Calculated properties

N substituting for O (site 1 of 4) in LuScSi2O7 (C2) (1 in 21) was studied in DFT-PBE, where its net spin moment of the cell equals 1 μB and its largest spin moment on one atom equals 0.532 μB. Within DFT-PBE, an arsenic dopant on a selenium site (As_Se) in ordered PbS0.75Se0.25 (I4/mmm) (on 1 of 4 sublattice sites) (remark: doubtful) is found to have a net spin moment of the cell of 0.204 μB and a largest spin moment on one atom of 0.037 μB. Within WC, an indium dopant on a zinc site (In_Zn) (site 2 of 2) in 4H-zinc sulfide (25% In-doped) (remark: doubtful: the moment doesn't fit the electron count, so bands are partly filled on this k-mesh) is found to have a net spin moment of the cell of 0.632 μB and a largest spin moment on one atom of 0.142 μB. The neutral aluminum vacancy (V_Al) (next to 1 As and 3 P) in Ga3Al3P5As (P1) (24-atom supercell) was studied in DFT-PBE (remark: doubtful), where its net spin moment of the cell equals 0.128 μB and its largest spin moment on one atom equals 0.032 μB.